Calculated properties

Crystal & Space group & Method & Remark & Result \\
\hline
NbCo2Ru & P4/mmm, No. 123 & r²SCAN & With all its spins parallel, the crystal lies 62 meV per spin above this order in r2SCAN, which is far less than in the model. So its spins don't follow the model, and none of these values can be relied on & mean spins with what they induce (Co) 1.31 μB \\
CrSnO(BO3) & Pnma, No. 62 & r²SCAN+U & - & mean spins with what they induce (Cr) 3 μB \\
Sr2MnHfS5 & Cmc21, No. 36 & r²SCAN & - & mean spins with what they induce (Mn) 4.91 μB \\
LaCr2Si2C & P4/mmm, No. 123 & r²SCAN & - & mean spins with what they induce (Cr) 1.65 μB \\
Mg6ZnVO8 & P4/mmm, No. 123 & r²SCAN & - & mean spins with what they induce (V) 2.93 μB \\
Cu2VO3(AsO4) & Cm & r²SCAN+U & - & mean spins with what they induce (Cu) 1 μB \\
Rb2NiFeSe4 & Fddd, No. 70 & r²SCAN & - & mean spins with what they induce (Fe) 2 μB \\
CsFeI3 & C2/c, No. 15 & r²SCAN+U+rVV10 & - & mean spins with what they induce (Fe) 4 μB \\
AlTaVO6 & P42nm, No. 102 & r²SCAN+U & - & mean spins with what they induce (V) 1 μB \\
C2H7Cl2MnNO2 & C2/c, No. 15 & r²SCAN+U+rVV10 & - & mean spins with what they induce (Mn) 5 μB \\
MgMnTe2 & P-4m2, No. 115 & r²SCAN & - & mean spins with what they induce (Mn) 4.89 μB \\
ScMoMn & Imma, No. 74 & r²SCAN & - & mean spins with what they induce (Mn) 1.91 μB \\
Ca6VO8 & I4/mmm, No. 139 & r²SCAN+U & - & mean spins with what they induce (V) 1 μB \\
CrTiN & P4/nmm & r²SCAN & With all its spins parallel, the crystal lies 181 meV per spin above this order in r2SCAN, which is far less than in the model. So its spins don't follow the model, and none of these values can be relied on; may be wrong, to judge by measurements & mean spins with what they induce (Cr) 1.83 μB \\
Ni3VTe4 & P-43m, No. 215 & r²SCAN & - & mean spins with what they induce (V) 2.37 μB \\
Sr2RuSbO6 & P21/c, No. 14 & r²SCAN & - & mean spins with what they induce (Ru) 1 μB \\